First-principles data

| crystal | symmetry | theory | result |
|---|---|---|---|
| Au3Pd8Fe | P-1, No. 2 | r²SCAN | shortest Pd–Pd distance 2.69 Å; distance between the nearest iron and palladium atoms 2.72 Å; distance between the nearest palladium and gold atoms 2.75 Å |
| Cs2BO3 | P63/mmc, No. 194 | r²SCAN | on-site magnetic moment m_O 0.22 μ_B |
| Ce2CaCs2Se6 | C2/m, No. 12 | r2SCAN+rVV10 | linear pressure coefficient of E_g 39.2 meV/GPa; theoretical volumetric deformation potential of the energy gap -1.10 eV; theoretical volume deformation potential of the minimum direct band gap -1.11 eV; bulk modulus 28.0 GPa |
| CeSr2LiTe4 | P2/m, No. 10 | r2SCAN+rVV10 | formation energy per atom -1.75 eV atom⁻¹ |
| NbTa2Te6 | C2/m, No. 12 | r2SCAN+rVV10 | electronic density of states at the Fermi level N(E_F) 0.36 per eV per atom |
| IrPuSrO6 | P-31c, No. 163 | r²SCAN | in-plane (ab) electron effective mass 3.7 mₑ |
| Ni2NdB2C | I4/mmm, No. 139 | r²SCAN | mean atomic volume 11.3 A^3/atom |
| Ni4Cu3Ga2 | P-3m1 | r²SCAN | ε_2^inter(0.5 eV) 76; ε_2^inter(0.75 eV) 72; ε_2^inter(1 eV) 34; ε_2^inter(1.25 eV) 22; ε_2^inter(1.5 eV) 19; ε_2^inter(2 eV) 14 |
| La8SiBi5 | I-4, No. 82 | r2SCAN+rVV10 | electronic density of states at the Fermi level N(E_F) 0.81 per eV per atom |
| Ru4CaB4 | P42/nmc, No. 137 | r²SCAN | real permittivity ε′ at 633 nm -2.1; ε″(633 nm) 23 |
| Ru4TiSr10O20 | I4/mmm, No. 139 | r²SCAN | electronic density of states at the Fermi level N(E_F) 0.18 per eV per atom |
| CrNi6Al | P4/mmm | r²SCAN | bulk elastic modulus 199 GPa |